Calculated properties

* bare Mo(110), Ga atom (in CH3Ga; bonded to C, and to 4 Mo of the surface) of reacted GaMe3 (split into CH3Ga (on Mo) and 2 × CH3 (on Mo)), coverage 0.89 per nm²: r²SCAN on r²SCAN+rVV10 geometries (remark: other products may be lower) Bader charge of Ga (ground state) 0.22 e, Bader charge of Ga (with the core hole, counting its charge) -0.02 e, adsorbate's gain of Bader electrons with the core hole (which overstates the charge transfer) 1.19
* polar orthorhombic (Pca21) HfO₂ with Ti on 3.12% of the cation sites, cell and ions relaxed to zero stress, single Hf₃₁TiO₆₄ SQS cell: LDA (remark: not checked against measurements) Hill bulk modulus 235 GPa, Hill shear modulus 120 GPa
* single Ru-for-Al substitution 2.2 Å under the mixed Al–Ir termination of IrAl(110): r²SCAN+rVV10 on rescaled rev-vdW-DF2 geometries (remark: the same calculation in rev-vdW-DF2 missed its lab check on pure metals) substitution energy (Ru taken from solid Ru, Al returned to solid Al) 4.02 eV, segregation energy (from the like site 4.4 Å deep, negative if this site is favored) -0.40 eV
* α-quartz GeO2 (space group P3121), F on O's site, charge +1, atom: O with 2 Ge at 1.72 to 1.78 Å, 2.8 Å from the defect: r²SCAN ΔSCF (remark: such values missed their lab check) core-level O 1s binding-energy shift (relative to the perfect crystal) 1.13 eV, initial-state part of the O 1s shift (relative to the perfect crystal) 1.15 eV, final-state (screening) part of the O 1s shift (relative to the perfect crystal) -0.02 eV
* amorphous multicomponent oxide with In, Ga and Zn cations in a mole ratio of 4:1:1, O atom (bonded to 2 In and 1 Zn at 1.91 to 2.11 Å), non-defective cell, melt-quench realization 2: r2SCAN (remark: such values missed their lab check; a learned potential made the glass) quadrupole coupling C_Q of ¹⁷O 5.58 MHz, field-gradient asymmetry η 0.50
* Ga1 In1 O4 Zn1 (space group P2/m), interstitial O adjacent to Hf substituting for In, Ga and Zn ordered in rows, charge 0, spin 1/2, on the In site with 6 O at a mean 2.19 Å, about Cs symmetry, nucleus: Hf with 7 O at 2.08 to 2.19 Å, part of the defect, 2.08 Å from the atom with the most spin: DD-PBE0 on HSE06 geometries (remark: this charge is never the stable one) net spin on the atom (in its Voronoi cell) -0.019 electrons
* amorphous Ga₂O₃, Ga atom (bonded to 5 O; 3.94 Å from the defect) at an O vacancy holding two H (charge 0; as two H on metals; the missing O was bonded to 3 Ga; nearest metals Ga at 1.6 Å, Ga at 1.8 Å, Ga at 2.7 Å, Ga at 2.8 Å and Ga at 3.4 Å): r2SCAN (remark: not checked against measurements; a learned potential made the glass; with the core hole its sign may differ) initial-state Ga 1s binding-energy shift (relative to its element's mean in the defect-free film) 0.77 eV, initial-state Ga 1s binding-energy shift (relative to the same atom without the defect) -0.15 eV
* rhombohedral-stacked bilayer BN (Ab Bc from bottom to top), out-of-plane pressure of 8 GPa, stacking labeled bottom to top, anions in uppercase: rev-vdW-DF2 with spin-orbit coupling (remark: not checked against measurements) theoretical band gap 4.30 eV
* CHF₃ on clean TiN(100), not dissociated, surface concentration 0.86E14 cm-2: r²SCAN+rVV10 (remark: the program warned about an electronic state) deformation energy of the surface 0.01 eV, deformation energy of the adsorbate 0.01 eV, interaction energy of the deformed adsorbate and surface -0.45 eV, nonlocal dispersion term of the adsorption energy -0.21 eV, zero-point energy change on adsorption 0.02 eV, highest harmonic wavenumber of the adsorbate 3129 cm-1
* In1 P1, Co interstitial: DD-RSH-CAM (remark: a lower state may be missing; this method missed its lab check on levels) zero phonon line (hole capture at charge +1) 1.21 eV, relaxation energy (hole capture at charge +1) 0.32 eV, mean phonon energy (hole capture at charge +1) 26 meV, lower bound on the Huang Rhys factor (hole capture at charge +1) 12.2, classical barrier to nonradiative capture (hole capture at charge +1) 0.62 eV, emission peak if radiative (hole capture at charge +1) 0.89 eV
* polar o-Hf₀.₅Zr₀.₅O₂ co-doped on the cation sublattice with Sc (6.25%) and Ta (6.25%), cell and ions relaxed to zero stress, single Hf₁₄Zr₁₄Sc₂Ta₂O₆₄ SQS cell: r²SCAN+rVV10 mean static permittivity (at fixed strain) 23.3, static permittivity along the long axis a (at fixed strain) 20.4, static permittivity along b (at fixed strain) 25.2, static permittivity along the polar axis c (at fixed strain) 24.1
* reaction RuO(dmbd)* → RuO* + dmbd* on Ru(10-15), dmbd: 2,3-dimethylbutadiene: RPBE//rev-vdW-DF2 (remark: this method puts whole depositions too far uphill) reaction energy (each species adsorbed separately) -0.75 eV
* otherwise H-covered Si(001)-2×1, band of the rock of GeH3 bonded to Ge (2 modes per cell) at the reacting site after the step GeH4(g) → GeH3* + H* (at the two atoms of one dimer (bare Si and bare Ge)), 2.4 nm² cell: PBEsol (remark: the product may have lower forms) harmonic wavenumber (intensity-weighted mean) 440 cm-1
* polar o-ZrO₂ with 12.5% of the cations replaced by Nd and 3.12% of the O sites left vacant as compensation, mechanically free, single Zr₂₈Nd₄O₆₂ SQS, monodomain, long axis as 1, polarization as 3, sign of P taken from the fluorite reference: r²SCAN+rVV10 (remark: not checked against measurements; the polar phase is strongly distorted) elastic constant C11 314 GPa, elastic constant C22 392 GPa, elastic constant C33 375 GPa, elastic constant C23 138 GPa, elastic constant C13 99 GPa, elastic constant C12 125 GPa
* gas-phase dissociative ionization e⁻ + SiF2(OiPr) → SiF2 + OiPr⁺ (rearranged) + 2 e⁻: PBE0-D3(BJ)//ωB97X-D3(BJ) (remark: not checked against measurements) thermochemical threshold energy at 0 K 8.58 eV
* anatase TiO2 with 4 Sc for Ti and 4 Ta for Ti in 8 formula units, lowest arrangement found, stress-free: r²SCAN+rVV10 (remark: this method missed its lab check; these methods wrongly put other TiO2 phases below rutile) energy relative to the rutile phase 43.3 meV per formula unit